Calculated properties

1. Cu2PbTe3 (Imm2): optPBE-vdW energy of formation -0.1 eV/atom
2. ordered InP0.4Sb0.6 (I-4m2, no. 119): PET-OMat-S+D3(BJ) (machine-learned potential) bulk modulus 49 GPa
3. ordered Rb0.5Na2.5P (P3m1, no. 156): PET-OMat-S (machine-learned potential) volume 28 Å³/atom
4. zinc-blende magnesium selenide (F-43m, no. 216), -2.25% biaxial strain parallel to (110): PET-MAD-S 1.6 (machine-learned potential) mean lattice thermal conductivity at 300 K 23.05 W/(m K), mean lattice thermal conductivity at 300 K with a single isotope of each element 25.23 W/(m K)
5. CdZn2STe2 (I-4m2), +3% uniaxial strain along [001]: DFT-r2SCAN lowest optical phonon at the zone centre (negative if imaginary) 39.52 cm⁻¹
6. TaMo8 (I4/mmm, no. 139), +2.25% shear, axes [001] and [100]: EAM (force field) (remark: without LO-TO splitting) top optical phonon 253 cm-1
7. Rb2KAt3 (P-3m1, no. 164): DD-r²SCANH calculated smallest direct gap 5.363 eV
8. CdAs2 (cadmium diarsenide) (I4122, no. 98): RPA@r²SCAN energy of formation -0.1 eV/atom; vs lab value: formation enthalpy -17.5 kJ/mol (tetragonal, 298 K)